| formula | space group | case | functional | remark | result |
|---|---|---|---|---|---|
| triclinic Pd₁₀SeS | P1̄ | - | DFT-r2SCAN | doubtful: the cell and its end members may not have kept one structure | energy of mixing from Pd5Se and Pd5S in the C2/m structure 0.855 meV/atom |
| orthorhombic TaIrCu₂Ni₂ | Imm2 | - | SevenNet-l3i5 (machine-learned potential) | - | volume 12.5 Å³ per atom |
| Pd₂AuBi | - | film with its surfaces parallel to the (110) planes, film thickness ~9 Å | DFT (LDA) | - | work function 4.79 eV |
| trigonal Ti₃W₃Al₂C₄ | P3m1 | Mo_{Ti} center (site 3 of 3), doped with 16.7% molybdenum | DFT-r2SCAN | - | lattice constant a 3.018 Å; lattice constant c 18.80 Å; mean distance from the doped site to its 6 nearest neighbours 2.191 Å; change in volume per atom 0.032 % |
| monoclinic In₄Bi | C2/m | - | DFT-PBEsol | - | lattice constant a 9.998 Å; lattice constant b 4.678 Å; lattice constant c 7.239 Å; density 8.220 g/cm³; mean distance to the nearest neighbour 3.197 Å; β of the conventional cell 127.1 ° |
| NiAs-type ScTe | - | - | DFT-r2SCAN | - | density of states within about 0.4 eV of the Fermi level 0.749 states/eV per atom |
| monoclinic Ge₂Si (100) | C2 | d_slab = 8.3 Å, hydrogen termination | SG4 | - | electron affinity 3.36 eV |
| orthorhombic Mg₄STe₃ | Pmn2₁ | Br_{S} center, site fraction 1/4 | DFT-r2SCAN | - | substitution energy 2.49 eV |
| TiTa2W4 | C2/m | - | EAM (force field) | - | bulk modulus 233 GPa |
| orthorhombic TaNbMnB₄ (010) | Imm2 | t_film = 6.4 Å | DFT-PBEsol | - | net moment 0.29 μB per atom |
| monoclinic CaFeTaO₅ | C2/c | Fe_{Ca}⁰ center, supercell size: 32 atoms | DFT-PBEsol | - | net spin moment of the cell 4.002 μB; largest spin moment on one atom 3.812 μB |
| trigonal Hf₃Ti₂Se₉Te | P3m1 | V_{Se}⁰ center (site 1 of 9), supercell size: 45 atoms | SG4 | - | density of states within about 0.4 eV of the Fermi level 0.385 states/eV per atom |
| LuBiO4 | P2/c | - | DFT-PBEsol | doubtful | hole mass (harmonic mean over directions) 1.086 m_e |
| tetragonal Co₈Ga | I4/mmm | Zn_{Co} center (next to 11 Co and 1 Ga), doped with 6.25% zinc | DFT-PBEsol | - | density of states within about 0.4 eV of the Fermi level 1.091 states/eV per atom; spin polarisation near the Fermi level -54.14 %; net spin moment of the cell 21.24 μB; largest spin moment on one atom 1.498 μB |
| cubic V₃Fe | Pm3̄n | Co_{Fe} center, site fraction 1/8 | DFT-PBEsol | - | density of states within about 0.4 eV of the Fermi level 0.845 states/eV per atom |
| monoclinic Ti₆Ni₂N | C2/m | - | HISS | - | density of states within about 0.2 eV of the Fermi level 0.477 states/eV per atom |
| PbCO2Cl | C2/m | (110) surface, 16.6 Å film | DFT-r2SCAN | - | ionization potential 6.71 eV |
| Zn5S3Te2 | Cm | neutral Te-on-S antisite (site 1 of 3), 30-atom cell, from the pure elements | DFT (LDA) | doubtful: it includes the strain energy of another functional's geometry | defect formation energy 0.61 eV |
| tetragonal Mg₂WRh₃ | P4/mmm | Sn_{Mg} center, site fraction 1/8 | DFT-r2SCAN | - | substitution energy -0.67 eV |
| monoclinic Mo₅Ag (100) | P2/m | t_film = 10.7 Å | HISS | - | calculated band gap 0.00 eV |
| tetragonal YGe₂NbO₈ | I4̄m2 | Bi_{Ge} center (site 1 of 2), site fraction 1/6 | DFT-PBEsol | - | calculated gap between filled and empty levels 0.000 eV |
| orthorhombic ScTaO₄ (100) | Pmn2₁ | t_film = 7.8 Å | MACE-MPA-0 (machine-learned potential) | - | surface energy 0.54 J/m² |
| orthorhombic In₁₃Bi₃ | Amm2 | Hᵢ⁰ center, supercell size: 32 atoms | HISS | - | density of states within about 0.4 eV of the Fermi level 0.395 states/eV per atom |
| cubic Hf₄Co₇Ge₆ | Im3̄m | Ti_{Hf} center, site fraction 1/8 | vdW-DF-cx | - | density of states within about 0.4 eV of the Fermi level 0.558 states/eV per atom |
| tetragonal Ru₂IrSi₃ | P4/mmm | - | r2SCAN+SOC | - | density of states within about 0.2 eV of the Fermi level 0.489 states/eV per atom |
| orthorhombic NiTi (010) | Pnma | t_film = 4.1 Å | DFT-r2SCAN | - | density of states within about 0.2 eV of the Fermi level 0.992 states/eV per atom |
| monoclinic Ga₅PAs₂Sb₂ | Cm | - | MACE-MPA-0 (machine-learned potential) | without LO-TO splitting | top optical phonon 331 cm⁻¹ |
| MoRu2 | C2/m | - | DFT-r2SCAN | - | volume 14.2 Å³ per atom |
| monoclinic Hf₂SnS₄Se₂ | Cm | 2D sheet, 1 layer thick | mTASK | - | hole mass (harmonic mean over directions) 0.379 m_e |
| tetragonal CeS₂ | P4/nmm | Se_{S} center (8-fold site), site fraction 1/16 | MGGAC | - | density of states within about 0.4 eV of the Fermi level 0.448 states/eV per atom; spin polarisation near the Fermi level 59.70 %; largest spin moment on one atom 0.836 μB |
| orthorhombic Ag₂BiSbSe₄ (110) | Imma | t_film = 5.7 Å | DFT-HSE06 | - | calculated smallest direct gap 1.795 eV |
| tetragonal Mg₂AgAlS₄ (100) | I4̄2m | t_film = 5.7 Å | PBEsol+D3(BJ) | - | ionization potential 5.89 eV |